DFT results

* Hf6CoPd2 (Amm2), (010) face, slab thickness = 20.6 Å: BEEF-vdW density of states N(E) averaged over approximately EF ± 0.2 eV 0.997 states/eV per atom
* Pd8SbP2 (C2/m), (100) face, slab thickness = 7.1 Å: r2SCAN density of states N(E) averaged over approximately EF ± 0.2 eV 0.494 states/eV per atom
* Sc3Rh4Cu (R-3m), (10-10) face, slab thickness = 6.4 Å: HSE12 density of states N(E) averaged over approximately EF ± 0.2 eV 0.315 states/eV per atom
* Ti2FeIr (Fm-3m): PBEsol density of states N(E) averaged over approximately EF ± 0.2 eV 0.659 states/eV per atom, ⟨vF⟩ 3.671 10⁵ m/s, spin polarisation near the Fermi level 55.77 %, highest spin magnetic moment among all atomic sites 1.141 μ_B
* NbPd (P4/mmm), (110) surface, 9.8 Å film: LDA density of states N(E) averaged over approximately EF ± 0.2 eV 0.975 states/eV per atom
* Ir5Pt (Cmmm): r2SCAN+SOC density of states N(E) averaged over approximately EF ± 0.2 eV 0.963 states/eV per atom
* Sc2SbSe (P-6m2), (11-20) face, slab thickness = 3.9 Å: LDA density of states N(E) averaged over approximately EF ± 0.2 eV 0.691 states/eV per atom
* ZrTaSnSe6 (Cm), nanosheet, 1L: HSE06+D3(BJ) density of states N(E) averaged over approximately EF ± 0.2 eV 0.196 states/eV per atom
* MgRuO4 (P2/c), (001) face, slab thickness = 12.6 Å: AM05 density of states N(E) averaged over approximately EF ± 0.2 eV 0.671 states/eV per atom
* NaZrS2 (R-3m), (11-20) face, slab thickness = 3.6 Å: PBEsol density of states N(E) averaged over approximately EF ± 0.2 eV 0.940 states/eV per atom
* Nb4AlC2P (P-6m2): BEEF-vdW density of states N(E) averaged over approximately EF ± 0.2 eV 0.394 states/eV per atom
* Y6In2C (Fm-3m): HSE06 density of states N(E) averaged over approximately EF ± 0.2 eV 0.694 states/eV per atom